{"compound": "non-crystalline Ga-Zn oxide of metal composition Ga:Zn = 1:2", "system": "O atom (neighbours Ga at 1.81 Å (which has 4 O), Zn at 1.88 Å (4 O), Zn at 2.06 Å (5 O)), defect-free, quenched sample 6, rearranged to a lower-energy structure, broadened by 1 eV, energy axis aligned to the experimental ZnO peak", "method": "LAK with a full core hole on r2SCAN geometries", "remark": "such values missed their lab check; a learned potential made the glass", "onset of the O K-edge absorption (where the cross-section reaches 0.25 Mb) [eV]": 531.81, "centroid of the O K-edge absorption (over 528 to 548 eV) [eV]": 538.66, "peak energy of the O K-edge absorption (1st of 4 peaks) [eV]": 534.3, "peak energy of the O K-edge absorption (2nd of 4 peaks) [eV]": 536.9, "peak energy of the O K-edge absorption (3rd of 4 peaks) [eV]": 541.0, "peak energy of the O K-edge absorption (4th of 4 peaks) [eV]": 543.8}
{"compound": "Cl-treated α-Al2O3(0001) with 5.1 terminal Cl and 5.1 μ-OH per nm²", "system": "reaction O-H* + Ti(OiPr)4 → O-Ti(OiPr)3* + iPrOH (first ligand exchange), 1.37 nm² supercell", "method": "r2SCAN+rVV10", "remark": "this method missed its lab check on barriers; a higher saddle may lie on the way; a lower path may exist; the saddle covers only a later part of the step; the saddle covers only part of the step", "reverse barrier (from the adsorbed products) [eV]": 2.17}
{"compound": "CHC(C)CHCHC adsorbed on Al-terminated Ni2Al3(10-11)", "method": "rev-vdW-DF2", "remark": "this method missed its lab check", "formation energy (against CH4(g) and H2(g)) [eV]": 7.14}
{"compound": "Nb", "space_group": "Im-3m", "system": "suspended (110)-oriented film, 0.7 nm in thickness,, 3 layers of atoms, upper face decorated with ordered oxygen adatoms (6.4 nm⁻²), J ∥ [1-1-1], T = 300 K, decomposed by projected weight in spheres around the atoms", "method": "r2SCAN meta-GGA", "share of the ballistic conductance (on the adsorbed O) [%]": 2.0, "share of the ballistic conductance (layer 1 from the top) [%]": 33.2, "share of the ballistic conductance (layer 2 from the top) [%]": 25.3, "share of the ballistic conductance (layer 3 from the top) [%]": 39.4}
{"compound": "wurtzite Al0.67Sc0.33N(0001) capacitor with short-circuited Pt(111) electrodes", "system": "8 cation planes thick, ordered alloy with zigzag chains of the rarer cation, fcc Pt strained to fit the film, abrupt single-domain model, polarized from bottom to top, with one added H atom in the layer of cation plane 7 from the bottom, one per 55 Å², neutral cell, planes counted from the interface that the polarization points away from", "method": "r2SCAN+rVV10", "remark": "not checked against measurements", "out-of-plane polar cation-anion offset in cation plane 1 [Å]": 0.42, "out-of-plane polar cation-anion offset in cation plane 2 [Å]": 0.49, "out-of-plane polar cation-anion offset in cation plane 3 [Å]": 0.49, "out-of-plane polar cation-anion offset in cation plane 4 [Å]": 0.49, "out-of-plane polar cation-anion offset in cation plane 5 [Å]": 0.49, "out-of-plane polar cation-anion offset in cation plane 6 [Å]": 0.48}
{"compound": "baddeleyite (ZrO2)", "system": "diffusion of interstitial vanadium, path: the lowest for long-range travel along one line, charge +2", "method": "DD-r2SCAN", "remark": "a rival form or path lies close; the supercell may bias an open shell's anisotropy; not checked against measurements", "slope of the migration barrier with tensile biaxial strain in the (001) plane [meV/%]": -93, "slope of the migration barrier with tensile strain under uniaxial stress along [100] [meV/%]": -115}
{"compound": "WF6 on pristine β-Mo2N-type tetragonal W2N(001)", "system": "molecular adsorption, coverage 0.68 nm⁻²", "method": "vdW-DF2", "remark": "partly dissociated, with a bond stretched by over 18%; the surface is metastable, as it has a lower form", "shortest bond from adsorbate W to surface W [Å]": 2.67}
{"compound": "solid Fe(tmeda)(hfac)2", "system": "2 formula units per primitive cell of the C2/c molecular crystal", "method": "PBE0-D4//rev-vdW-DF2", "remark": "the same calculation in rev-vdW-DF2 missed its lab check on differences between like compounds", "sublimation enthalpy at 298 K [kJ/mol]": 97.9}